Calculated properties

r²SCAN+U gives CdV2O(PO4)2 (#62) an effective density of states in the valence band at 300 K of 8e+19 cm^-3, an energy separation to the next valence band of the same spin of 0.00 eV and a splitting between the highest spin-up and highest spin-down valence states of 2.09 eV.

r²SCAN+U predicts that Ca2CoHfO6 (#14) has an elastic constant C44 of 103 GPa, an elastic constant C55 of 88.8 GPa, an elastic constant C66 of 102 GPa, an elastic constant C15 of -1.1 GPa, an elastic constant C25 of 4.1 GPa and an elastic constant C35 of -2.7 GPa.